Crystal & System & Method & Remark & Energy of removal at the most favourable site found, using surface ligands where any are needed [eV] \\
\hline
initially bare cubic TaN(100), after adsorbing 10.4 O per nm² & removal of one surface atom as TaO2(g), 0.77 nm² cell & rev-vdW-DF2//r2SCAN+rVV10 & not checked against measurements; a lower structure may exist; a rebuilt layer, which a real surface needn't reach; an upper bound; r2SCAN+rVV10's magnetism here may be an artefact; the slab may be too thin; the starting surface has a lower form & 8.62 \\
Cl-covered buckled-dimer Si0.5Ge0.5(100)-p(2×2) (3.3 Cl per nm², starting from the bare surface) & removal of one surface atom as SiCl(g), 1.23 nm² surface cell & RPBE//r2SCAN+rVV10 & not checked against measurements; an upper bound; one random arrangement of the alloy & 3.88 \\
Ge(111), with one H on each top Ge atom, after adsorbing 9.6 H per nm² & removal of one surface atom as GeH2(g), 1.25 nm² cell & RPBE//r2SCAN+rVV10 & not checked against measurements; a rebuilt layer, which a real surface needn't reach; an upper bound & 1.72 \\
N/Rh(100) with 7.0 N atoms nm⁻² adsorbed on the originally clean surface & removal of one surface atom as Rh(g), 1.15 nm² surface cell & r2SCAN+rVV10 & not checked against measurements; an upper bound; its electronic state is in doubt; r2SCAN+rVV10's magnetism here may be an artefact & 6.41 \\
I/Al(100) with 12.6 I atoms nm⁻² adsorbed on the originally clean surface & removal of one surface atom as AlI3(g), 1.27 nm² surface cell & r2SCAN+rVV10 & not checked against measurements; a lower structure may exist; a rebuilt layer, which a real surface needn't reach; an upper bound & 0.61 \\
H-terminated 4H-SiC(000-1) (one H per top C) with 9.2 H per nm² replaced by Cl & removal of one surface atom as CCl4(g), 0.98 nm² surface cell & HSE06//r2SCAN+rVV10 & not checked against measurements; a rebuilt layer, which a real surface needn't reach; an upper bound; on the hexagonally stacked one of this polytype's two terraces & 10.85 \\
F/Nb(110) with 13.0 F atoms nm⁻² adsorbed on the originally clean surface & removal of one surface atom as Nb(g), 0.92 nm² surface cell & r2SCAN+rVV10 & not checked against measurements; an upper bound & 8.90 \\
bare rutile SnO2(110) after adsorption of 3.1 H per nm² & removal of one surface atom as H2O(g), 1.29 nm² surface cell & HSE06//r2SCAN+rVV10 & not checked against measurements; a rebuilt layer, which a real surface needn't reach; an upper bound; electrons probably enter the slab's conduction band, so it's sensitive to the cell and method; sensitive to the slab's thickness & 2.23 \\
initially bare Cu2O(111), after adsorbing 4.8 HBr per nm² & removal of one surface atom as H2O(g), 1.24 nm² cell & RPBE//r2SCAN+rVV10 & not checked against measurements; a rebuilt layer, which a real surface needn't reach; an upper bound & 0.25 \\
F/Au(100) with 17.8 F atoms nm⁻² adsorbed on the originally clean surface & removal of one surface atom as AuF4(g), 1.34 nm² surface cell & rev-vdW-DF2//r2SCAN+rVV10 & not checked against measurements; a rebuilt layer, which a real surface needn't reach; an upper bound & 1.65 \\
I-covered Si(100) at 13.5 I atoms/nm², starting from the clean p(2×2) buckled-dimer surface & removal of one surface atom as SiI4(g), 1.18 nm² surface cell & r2SCAN+rVV10 & not checked against measurements; a rebuilt layer, which a real surface needn't reach; an upper bound & -0.02 \\
reconstructed C54 TiSi2(001) slab with 15.3 O per nm² adsorbed & removal of one surface atom as Ti(g), 1.57 nm² surface cell & r2SCAN+rVV10 & not checked against measurements; a rebuilt layer, which a real surface needn't reach; an upper bound & 6.94 \\